We ran PBEsol on Tl5AsS4 [Cmc21] and found that its ΔHf is -0.21 eV/atom.
We ran r2SCAN+U on BaCoSi2O6 [Cmme] and found that its crystal density is 4.05 g/cm3 and its formation energy with respect to competing phases is 42 meV/atom.
When Li3Au2As2 [R-3m] is calculated with r2SCAN, the total magnetic moment per atom is 0.00 μB per atom.
When Cd(OH)2·H2O [Pmn21] is calculated with r2SCAN+D3, the volume is 8.6 Å^3/atom.
We ran PBE on Ti5B4N3 [P-3m1] and found that its ΔHf is -1.36 eV/atom.
We ran r2SCAN on Sc6OsSi [Pm-3] and found that its total magnetic moment per atom is 0.50 μB per atom.
We ran r2SCAN+rVV10 on FeNbTe2 [Pmna] (remark: the magnetic order is undecided) and found that its site magnetic moment (max.) is 2.52 μB, its magnetization is 0.26 T, its unsigned degree of spin polarisation at EF is 16 % and its energy of the lowest non-ferromagnetic order relative to the ferromagnetic state is 0.0 meV per magnetic atom.
We ran r2SCAN+rVV10 on Cs2ScInBr6 [Fm-3m] and found that its crystal density is 4.04 g/cm3, its formation energy with respect to competing phases is 39 meV/atom and its energy of cohesion is 3.51 eV/atom.